Simulation summary

1. monoclinic Bi6Po2Te4Se3 [C2/m, No. 12], start: HSE06: G₀W₀@HSE06 with spin-orbit coupling G0W0 class margin 0.48 eV, E_inv (G0W0, negative for inverted bands) -0.48 eV, persistent inversion energy in the single-shot GW approximation -0.48 eV
2. trigonal SrSn2Sb2As4 [P-3m1, No. 164], start: HSE06: G₀W₀@HSE06 with spin-orbit coupling G0W0 class margin 0.66 eV, E_inv (G0W0, negative for inverted bands) -0.66 eV, persistent inversion energy in the single-shot GW approximation -0.66 eV
3. rhombohedral InSnTe [R-3m, No. 166], start: HSE06: G₀W₀@HSE06 with spin-orbit coupling G0W0 class margin 0.16 eV, E_inv (G0W0, negative for inverted bands) 0.16 eV, persistent inversion energy in the single-shot GW approximation 0.16 eV
4. rhombohedral Sb2Te3 (antimony tritelluride) [R-3m, No. 166], start: HSE06: G₀W₀@HSE06 with spin-orbit coupling G0W0 class margin 0.25 eV, E_inv (G0W0, negative for inverted bands) -0.25 eV
5. HgGaAsTe [P3m1], start: HSE06: G₀W₀@HSE06 with spin-orbit coupling G0W0 class margin 0.44 eV
6. NaLiCdGe [Pnma], start: HSE06: G₀W₀@HSE06 with spin-orbit coupling G0W0 class margin 0.05 eV, E_inv (G0W0, negative for inverted bands) -0.05 eV, persistent inversion energy in the single-shot GW approximation -0.05 eV
7. rhombohedral InGeTe [R-3m, No. 166], start: HSE06: G₀W₀@HSE06 with spin-orbit coupling G0W0 class margin 0.05 eV, E_inv (G0W0, negative for inverted bands) -0.05 eV, persistent inversion energy in the single-shot GW approximation -0.05 eV
8. rhombohedral Sn2Sb [R-3m, No. 166], start: HSE06: G₀W₀@HSE06 with spin-orbit coupling G0W0 class margin 0.30 eV
9. rhombohedral SbAs (antimony arsenide) [R-3m, No. 166], start: HSE06: G₀W₀@HSE06 with spin-orbit coupling G0W0 class margin 0.87 eV, E_inv (G0W0, negative for inverted bands) -0.87 eV, persistent inversion energy in the single-shot GW approximation -0.87 eV
10. cubic Hg4Te3S [P-43m, No. 215], start: HSE06: G₀W₀@HSE06 with spin-orbit coupling G0W0 class margin 0.37 eV, E_inv (G0W0, negative for inverted bands) -0.37 eV, persistent inversion energy in the single-shot GW approximation -0.37 eV
11. monoclinic W2Al4Si [C2/m, No. 12], start: HSE06: G₀W₀@HSE06 with spin-orbit coupling G0W0 class margin 0.29 eV, E_inv (G0W0, negative for inverted bands) -0.29 eV, persistent inversion energy in the single-shot GW approximation -0.29 eV
12. rhombohedral Cd4TlAs3 [R-3m, No. 166], start: HSE06: G₀W₀@HSE06 with spin-orbit coupling G0W0 class margin 0.01 eV, E_inv (G0W0, negative for inverted bands) 0.01 eV, persistent inversion energy in the single-shot GW approximation 0.01 eV